Calculated properties

bare Cu(111) slab, Si atom (bonded to H and 3 N) of intact adsorbed SiH(NMe2)3, surface coverage 1.14 nm⁻² by RPBE ΔSCF on r2SCAN+rVV10 geometries (remark: its lab check passed, but had no case like this) => E_B(Si 2p3/2) (E_F = 0, calibrated to one experimental line) 101.15 eV
V_OH defect (one H inside an O vacancy) in amorphous In2O3 by DFT-r2SCAN (remark: a learned potential made the glass; not checked against measurements; in r2SCAN it would probably ionise first at some sites) => inter-site standard deviation of the lowest single-step barrier, metal-bound H to hydroxyl, charge +1 0.28 eV
one Cl atom replacing O in a W(110)/m-HfO2(010)/W(110) heterostructure enriched in O by 5.6 atoms/nm², 2.1 Å from the outermost electrode layer at interface 1, site with 2 Hf + 2 W nearest neighbours, areal density 9.4×10¹³ cm⁻² by DFT-r2SCAN (remark: one site in one model; the defect moves or rebonds away from this site; includes another atom's leaving its site; includes a wider rearrangement of the stack; only its sign was checked against measurements) => ΔΦ_e, positive for increasing effective work function -0.25 eV
low-density non-crystalline InGaZnO4 (mass density 5.53 g/cm³), Ga atom (bonded to 5 O; 3.26 Å from the defect) at an O vacancy (charge +2; the missing O was bonded to 3 In and 1 Ga; nearest metals Ga at 2.1 Å, In at 2.3 Å, In at 2.6 Å, In at 2.6 Å and Ga at 3.3 Å) by DFT-r2SCAN (remark: such values missed their lab check; a learned potential made the glass; includes a lasting rearrangement of the glass; the sign means little, as η is near 1) => ⁷¹Ga quadrupolar coupling constant C_Q 11.0 MHz, asymmetry parameter of the nuclear quadrupole interaction 0.91
Au(OH)⁺(g) → Au(g) + OH⁺(g) by ωB97M-V//ωB97X-D3(BJ) (remark: not checked against measurements) => energy change on dissociation at 0 K 5.55 eV
a-SiO2 surface at a free OH coverage of 1.4 per nm², recoil ejection of O from the surface, O sitting 0.64 Å below the top atom, 2-fold coordinated to substrate Si, one run after a 11.25 eV kick straight out along the normal, lateral cell area 1.45 nm², 0 K by r2SCAN molecular dynamics (remark: a learned potential made the glass) => largest force drawing O back toward the surface 7.44 eV/Å, O rise at F_max 0.89 Å, outgoing angle θ_out measured from the normal as the O gets clear of the surface 16 deg, tangential kinetic energy of the oxygen atom as it breaks free of the surface 0.05 eV, kinetic energy of the substrate when O clears the surface 0.70 eV, displacement of the most displaced slab atom as the oxygen atom clears the surface 0.50 Å
perovskite BaZrO3, (001) film at -3% biaxial strain, space group I4/mcm by DD-PBE0 on r2SCAN+rVV10 geometries (remark: not checked against measurements) => calculated band-gap energy 5.2 eV
rutile TiO2 with 1 Mg for Ti and 1 O vacancy in 8 formula units, lowest arrangement found, (110) film clamped to the lattice of MoO2, space group P1, the ideal rutile cell's axes a ≤ b by PBEsol on r2SCAN+rVV10 geometries (remark: not checked against measurements; for one orientation of the dopants) => site-averaged aa component of the Mg Born effective charge tensor 2.28 e, average Mg Born charge Z* parallel to b 2.33 e, mean magnesium Born dynamical charge along c 2.41 e, site-averaged aa component of the Ti Born effective charge tensor 4.96 e, average Ti Born charge Z* parallel to b 4.94 e, mean titanium Born dynamical charge along c 6.29 e
SOCl2 on mono-Cl-terminated Si(100)-(2×1), both dimer atoms carrying one Cl each, coverage 0.85 × 10¹⁴ cm⁻², molecular state by ωB97M-V//r2SCAN+rVV10 (remark: not checked against measurements; at best metastable, as a reacted form is lower in r2SCAN+rVV10) => ΔE_ads (negative means binding) -0.33 eV
alpha-Al2O3 (R-3c), Ir dopant on an Al site (Ir_{Al}), global-minimum configuration found for each charge state by DFT-HSE06 (remark: the supercell may bias an open shell's anisotropy; not checked against measurements) => biaxial strain coefficient of the formation energy ((001) plane, tensile strain positive) in charge state +2, Fermi energy at the valence-band maximum -32 meV/%, strain sensitivity of the defect formation energy under [100] uniaxial tensile stress, signed minimum over orientations (q = +2, Fermi level at VBM) -26 meV/%, upper limit over orientations of the formation energy vs. tensile strain slope, uniaxial stress along [100], charge +2, Fermi energy at the valence band edge 12 meV/%
aqueous species NbO(O2)2(H2O)2⁻, roughly pentagonal bipyramidal, singlet, ligand bound by 4 O; ligand, in any protonation state: peroxide by B3LYP-D4/C-PCM with no outer waters => shortest Nb–O(ligand) bond length 1.996 Å, longest bond length from Nb to the ligand's O 2.023 Å, Nb–O(oxo) bond distance 1.756 Å, d_min(Nb–OH2) 2.238 Å, maximum Nb–O(water) bond length 2.505 Å
isolated Hf⁰–W⁰ atom pair, screened-to-unscreened ratio of the internuclear potential, for the lowest state found by scalar-relativistic r2SCAN (remark: not checked against measurements; lacks spin-orbit coupling, which matters here) => Coulomb screening function at an internuclear distance of 1.8 Å 2.16e-05, Coulomb screening function at an internuclear distance of 2 Å -5.64e-05, Coulomb screening function at an internuclear distance of 2.2 Å -8.37e-05
oxygen vacancy near the a-Al2O3/a-InGaZn4O7 interface, 5.1 Å into the amorphous Al2O3 from interface 2, total charge +1, reaction: H in the O vacancy → the vacancy + H on a nearby anion by HISS + transition-state theory with a kT/h prefactor (remark: one path at one site in one model; may include a change elsewhere in the stack; not checked against measurements) => log10(k_f/s⁻¹) with zero-point energy correction at 125 °C -21.2, log10(k_f/s⁻¹) with zero-point energy correction at 400 °C -7.0, log10 of the backward rate constant in s⁻¹, including ZPE correction, at 125 °C 1.3, log10 of the backward rate constant in s⁻¹, including ZPE correction, at 400 °C 6.3
gas-phase reaction e + SbO → Sb⁺ + O + 2e by B2GP-PLYP-D3(BJ)//ωB97X-D3(BJ) (remark: not checked against measurements; an atom's spin-orbit lowering may be too small) => thermochemical threshold at 0 K 12.87 eV
vacant O site in amorphous In–Zn oxide (In:Zn = 1:5), 150-atom model no. 6 by r2SCAN + transition-state theory (remark: a learned potential made the glass; not checked against measurements) => log10 of the defect diffusion coefficient in cm²/s at 100 °C, with the Fermi level at the CBM and trapping at charge 0 -15.5, log10 of the defect diffusion coefficient in cm²/s at 200 °C, with the Fermi level at the CBM and trapping at charge 0 -12.6, log10 of the defect diffusion coefficient in cm²/s at 300 °C, with the Fermi level at the CBM and trapping at charge 0 -10.8, log10 of the defect diffusion coefficient in cm²/s at 400 °C, with the Fermi level at the CBM and trapping at charge 0 -9.5
gaseous MnH(CO)3⁻, doublet, anion of: tricarbonylhydridomanganese by ωB97X-D3(BJ) => minimum Hirshfeld spin population of an individual coordinated CO -0.40, maximum Hirshfeld spin population on a single CO ligand -0.20